| formula | symmetry | system | method | average volume per atom [Å^3/atom] |
|---|---|---|---|---|
| RuIrCo2 | C2/m | uniaxial strain ε = +1.6% along [010] | GGA-PBE | 12.7 |